Calculated properties

r2SCAN meta-GGA run on Ru2Al3 (space group I4/mmm), Al vacancy, site of multiplicity 2 and symmetry 4/mmm finished: ΔV_rel, 125-site supercell = -3.0 Å^3
HSE06 hybrid DFT run on ZrSiO4 (space group I41/amd), interstitial H, in its lowest form at each charge (remark: not checked against measurements) finished: trace of the relaxation volume tensor for q = +1, EF at the VBM = 1.9 Å^3, trace of the relaxation volume tensor for q = +1, EF at the CBM = 6.3 Å^3, slope of defect formation energy vs. (001) biaxial tensile strain, charge state +1, Fermi level at VBM = -35 meV/%, dE_f/dε for uniaxial stress ∥ [100] (ε > 0 in tension, q = +1, EF = E_VBM, min. over orientations) = -50 meV/%, maximum strain derivative of the defect formation energy over orientations, uniaxial tension along [100], charge state +1, Fermi level at the VBM = 16 meV/%